Computed values

## C_i near SiO$_{2}$/4H-SiC on the polar (0001) and (0001̄) faces (model 3), 4.9 Å past interface 1 into amorphous SiO$_{2}$ on the 4H-SiC(0001) Si face, bonds to 1 O and 1 Si when charged +2, to 1 O and 2 Si when charged -1
HISS results
remark: one site in one model; includes a wider rearrangement of the stack; the same calculation in HSE06 missed its lab check
thermodynamic charge-state transition energy (0/-1) measured from the valence band top of 4H-SiC: 2.92 eV